Computed values

We ran r2SCAN+D4 on BaSrAl3GaO8 (P3) (remark: doubtful: the cell and its end members may not have kept one structure) and found that its enthalpy of mixing ΔH_mix from the P-31m end members BaSrAl4O8 and BaSrGa4O8 is 1.089 meV atom⁻¹.
We ran PBEsol+D3 on BaSrAl2Ga2O8 (P-3) (remark: doubtful: it includes the strain energy of another functional's geometry) and found that its enthalpy of mixing ΔH_mix from the P-31m end members BaSrAl4O8 and BaSrGa4O8 is 1.026 meV atom⁻¹.
We ran PBEsol+D3 on BaSrAlGa3O8 (P3) (remark: doubtful: it includes the strain energy of another functional's geometry) and found that its enthalpy of mixing ΔH_mix from the P-31m end members BaSrAl4O8 and BaSrGa4O8 is 1.236 meV atom⁻¹.